First-principles data

With GFN1-xTB (tight binding), we obtain for 3C-SiC (space group F-43m) (+2.4% strain along [110], no Poisson relaxation) a hole mass (harmonic mean over directions) of 0.730 m_e, an energy relative to the unstrained cell of 8.070 meV/atom and a uniaxial stress, positive in tension of 9.378 GPa. Experiment gives unstrained SiC (3C, F-43m) a hole mass of 0.45 m_e.
With PBE, we obtain for trigonal Ni-Ga compound NiGa2 (space group P-3m1) a lowest optical phonon at the zone centre (negative if imaginary) of 60.88 cm⁻¹.
Calculations on shandite Rh3Sn2S2 with SevenNet-l3i5 (machine-learned potential) yield a volume of 18.2 Å³ per atom.
Calculations on hexagonal TaVC2 (tantalum vanadium carbide) (space group P-6m2) with PBEsol (remark: without LO-TO splitting) yield a highest zone-center phonon frequency of 696 cm⁻¹.
With PBE, we obtain for CsCl-type OsSi a formation energy of -0.33 eV per atom. Experiment gives OsSi (P213) a formation enthalpy of -0.338 eV/atom (298 K).
With HSE06@PBE, we obtain for MgZn2S3 (space group I-4m2) a calculated smallest direct gap of 3.662 eV.
Calculations on GaN (gallium nitride) with PBEsol yield a bulk modulus of 190 GPa. Experiment gives it a bulk modulus of 188 GPa (hexagonal).
With PBEsol, we obtain for tetragonal BeZnTe2 (beryllium zinc telluride) (space group P-4m2) a bulk modulus of 55 GPa.